{"formula": "CuAs2Cl", "sg": "P21/m", "xc": "HSE06 hybrid DFT", "theoretical Eg^dir [eV]": 1.24}
{"formula": "NaBe2(BO3)F2", "sg": "R32", "xc": "HSE06 hybrid DFT", "theoretical Eg^dir [eV]": 7.94}
{"formula": "Li7TlBi2Te", "sg": "I4mm", "xc": "r2SCAN meta-GGA", "theoretical Eg^dir [eV]": 0.39}
{"formula": "PbSO4", "sg": "Ama2", "xc": "HSE06 hybrid DFT", "theoretical Eg^dir [eV]": 5.52}
{"formula": "Ba3Ti3O8", "sg": "P-3m1", "xc": "r2SCAN meta-GGA", "theoretical Eg^dir [eV]": 0.67}
{"formula": "CsMg2Zn2P3", "sg": "Pmmm", "xc": "HSE06 hybrid DFT", "theoretical Eg^dir [eV]": 1.80}
{"formula": "Tl2CrO4", "sg": "C2/m", "xc": "DFT (PBE)", "theoretical Eg^dir [eV]": 2.18}
{"formula": "Cs2GeI6", "sg": "Fm-3m", "xc": "HSE06 hybrid DFT", "theoretical Eg^dir [eV]": 0.60, "volumetric mass density [g/cm^3]": 4.47, "energy relative to competing phases [meV per atom]": 70}